First-principles data

We ran r²SCAN+rVV10 on the reaction H* → H(g) (desorption of a radical) at a surface In atom on otherwise adsorbate-free InP(110) surface (a neighbouring P bears nothing, 1.47 nm² cell) (remark: not checked against measurements) and found that its desorption energy (E_des) is 1.36 eV. We ran RPBE//rev-vdW-DF2 on the reaction AlH2(CH2CHCH2)* → AlH2* + CH2CHCH2* on Al/Ir-terminated IrAl(110) (remark: a bond is so stretched that an adsorbate may be little more than its pieces; the barrier may be far too high, as the path may not begin at the reactant's lowest pose; an earlier saddle may be higher) and found that its forward barrier Ea,fwd, referenced to the adsorbed reactant is 1.78 eV. When gaseous Ru(C4H6) (name: (butadiene)ruthenium) is calculated with ωB97M-V without VV10//ωB97X-D3(BJ) (remark: not checked against measurements), the electronic contribution to the mean static polarizability is 11.9 Å^3. When an O dangling bond with two Hf back bonds close to the interface of amorphous HfO₂ on monolayer MoS₂ (1.2 Å into the amorphous HfO2 from interface 1) is calculated with HSE06+D3(BJ) (remark: one site in one model; a metastable level; the glass itself may hold the carrier; this method missed its lab check), the 0/-1 CTL referenced to the VBM of amorphous HfO₂ is 0.89 eV and the trap depth below the conduction band of amorphous HfO₂, 0/-1 transition is 4.67 eV. We ran LC-ωPBE-D3(BJ)/SMD//B3LYP-D4 on the Si(NH₂)₃(NHSiF₃) + H₂O reaction yielding SiF₃(NH₂) + Si(OH)(NH₂)₃ in water (undissociated molecules at 1 mol/L in pure water, no explicit solvent) (remark: checked against only a few measurements) and found that its change in Gibbs energy on reaction at 25 °C is -35.6 kJ mol⁻¹. When an O atom (bonded to 1 In and 2 Ga; 2.52 Å from the defect) at an O vacancy holding one H (charge +1; as H on metal; the missing O was bonded to 2 In and 2 Zn; nearest metals Zn at 1.8 Å, Zn at 1.8 Å, In at 2.6 Å, In at 2.7 Å and Ga at 2.8 Å) in a-InGaZnO₄ (cooling rate 270 K/ps) is calculated with LAK on r²SCAN geometries (remark: such values missed their lab check; a learned potential made the glass), the ¹⁷O NMR quadrupolar coupling parameter C_Q is 4.42 MHz. When an O atom (bonded to 3 In and 1 Zn; 3.74 Å from the defect) at an O vacancy (charge 0; the missing O was bonded to 4 In; nearest metals In at 1.8 Å, In at 2.2 Å, In at 2.3 Å, In at 2.5 Å and In at 3.7 Å) in amorphous 5:1:3 indium-gallium-zinc oxide is calculated with r2SCAN meta-GGA (remark: such values missed their lab check; a learned potential made the glass), the ¹⁷O NMR quadrupolar coupling parameter C_Q is 2.48 MHz and the asymmetry parameter η of the electric field gradient tensor is 0.83. When the reaction MoH2(EtCp)2* + H* → MoH(EtCp)2* + H2* on Mo(110) is calculated with optB88-vdW//rev-vdW-DF2 (remark: this method puts whole depositions too far uphill), the reaction energy with each species adsorbed separately is 0.76 eV. When the reaction RuH2(PF3)4(g) + O3(g) → Ru(s) + 4 PF3(g) + O2(g) + H2O(g) is calculated with RPBE//rev-vdW-DF2 (remark: this method missed its lab check, putting depositions too far uphill), the reaction energy from total electronic energies is -2.18 eV, the free energy change of the reaction at 200 °C, 1 bar of each gas is -5.26 eV, the free energy change of the reaction at 300 °C, 1 bar of each gas is -5.88 eV and the free energy change of the reaction at 400 °C, 1 bar of each gas is -6.49 eV. We ran r²SCAN+rVV10 on iPrNH2 adsorbed on bare Cu(111) (coverage 1.14 per nm², intact) and found that its surface distortion energy is 0.08 eV, its adsorbate distortion energy is 0.05 eV, its interaction energy (E_int) of the distorted fragments, adsorbate and surface is -1.21 eV and its Ec^nl contribution to E_ads is -0.35 eV. We ran RPBE on r²SCAN geometries on an extra Rh atom in amorphous Cu50Zr50 (relaxed from the largest voids, mean over sites) (remark: not checked against measurements; a learned potential made the glass; other atoms move most in some hops) and found that its solution energy at the easiest hop's saddle against bulk Rh is -0.38 eV. We ran HSE06 on r²SCAN geometries on a Zn atom (bonded to 4 O; 3.80 Å from the defect) at an O vacancy holding one H (charge -1; as H on metal; the missing O was bonded to 1 Ga and 3 Zn; nearest metals Ga at 1.7 Å, Zn at 2.0 Å, Zn at 2.5 Å, Zn at 2.6 Å and Zn at 3.3 Å) in amorphous 1:1:4 indium-gallium-zinc oxide (remark: such values missed their lab check; a learned potential made the glass; it may ionize in a larger cell; metals trap two of the electrons, and in HSE06 such forms are almost never as stable as charge +1; includes a lasting rearrangement of the glass) and found that its zinc-67 quadrupolar coupling C_Q is 18.6 MHz. We ran r²SCAN+rVV10 on fluorinated α-Al₂O₃(0001) (15.3 bridging F/nm²) with adsorbed BH₃ (coverage 0.73 per nm², intact) (remark: not checked against measurements; counts from the monomer, though the vapour can be largely dimers) and found that its adsorption energy, negative when adsorption is favourable is -0.21 eV. We ran r2SCAN meta-GGA on an O atom (bonded to 1 In and 2 Ga; 3.35 Å from the defect) at an O vacancy holding one H (charge -1; as H on metal; the missing O was bonded to 2 In and 1 Ga; nearest metals In at 1.4 Å, In at 1.8 Å, Ga at 2.3 Å, Zn at 3.4 Å and Zn at 3.4 Å) in amorphous 1:3:2 indium-gallium-zinc oxide (remark: such values missed their lab check; a learned potential made the glass; metals trap two of the electrons, and in HSE06 such forms are almost never as stable as charge +1) and found that its ¹⁷O NMR quadrupolar coupling parameter C_Q is 5.38 MHz and its asymmetry parameter η of the electric field gradient tensor is 0.41. When gaseous ZrF(NMe2)2 (name: bis(dimethylamido)fluorozirconium) is calculated with ωB97M-V//ωB97X-D3(BJ), the E(cation, optimized) − E(cation, neutral geometry) is -0.14 eV and the E(anion//anion) − E(anion//neutral) is -0.04 eV. We ran CCSD(T)//ωB97X-D3(BJ) on gaseous C2HF5 (name: pentafluoroethane) (remark: not checked against measurements; the ion is at best metastable) and found that its adiabatic electron affinity (AEA) with a strongly stretched anion geometry is -0.94 eV and its anion VDE (highly stretched anion) is 2.36 eV.